Computed values

Crystal; Symmetry; Method; Volume [Å3/atom]
Al₂B₂N₃P; Cm, No. 8; GGA-PBEsol; 11.2